Computed values

At the r2SCAN+rVV10 level, a free-standing (111) film of 5 cation layers cut from monoclinic (P21/c) Hf0.5Zr0.5O2 (Hf and Zr in alternate planes, with 4 × (O replaced by 2 F) on each face per 49 Å² cell) (remark: not checked against measurements; the k-mesh can miss a band edge) shows a two-surface average ionization energy (IE) of 9.89 eV and an electron affinity E<sub>vac</sub> − E<sub>C</sub> (avg. of both sides) of 5.49 eV.